formula  symmetry  observed  functional  bulk modulus [GPa]
cadmium palladium oxide (CdPdO₂)  P4/mmm  -  PBE  125
ordered Sn₀.₅₆₂₅Si₀.₄₃₇₅  Pm  -  PET-MAD-S 1.6 (machine-learned potential)  54
SiSn  P3m1  -  LDA  64
intermetallic FeCoSn₂  P2₁  -  SevenNet-l3i5 (machine-learned potential)  144
L12 YAl₃  -  -  MACE-MPA-0 (machine-learned potential)  74
magnesium zinc oxide (Mg₅ZnO₆)  Cmmm  -  MACE-MPA-0 (machine-learned potential)  153
ordered Cd₀.₂₅Zn₀.₇₅O  Amm2  -  MACE-MPA-0 (machine-learned potential)  114
α-Ge  -  bulk modulus 77 GPa (experimental reference value)  r²SCAN  72
ordered ZnS₀.₅Te₀.₅  P3m1  -  Stillinger-Weber (force field)  95
RePt9  P-6m2  -  PET-OMat-S (machine-learned potential)  254
ordered Sn₀.₂Si₀.₈C  P3m1  -  PBEsol  198
TaWVP3  Cm  -  PET-OMAD-S (machine-learned potential)  205